Calculated properties

With transition-state theory on HSE06-D3(BJ)//r2SCAN+rVV10, we obtain for the reaction O-[C3H9Si]* + Mo(NMe2)4 → O-Mo(NMe2)3* + [C3H9Si]NMe2 (Mo(NMe2)4 = tetrakis(dimethylamido)molybdenum) at a full inhibitor layer of (dimethylamino)trimethylsilane (bound by SiMe3(NMe2) + H* → SiC3H9* + C2H7N; 2.8 per nm²), less one molecule per cell, on amorphous SiO2 with 4.1 OH per nm² (1.45 nm² cell, gas at 10 Pa) (remark: not checked against measurements; from a constrained structure, not a true saddle; one patch of a glass that a learned potential made; the separated products may be too high; the slab has a lower form; with estimated vibrations) a log10 of the net rate per site in s⁻¹, ignoring competing reactions (150 °C) of -28.3, a log10 of the net rate per site in s⁻¹, ignoring competing reactions (250 °C) of -23.8 and a log10 of the net rate per site in s⁻¹, ignoring competing reactions (350 °C) of -20.8.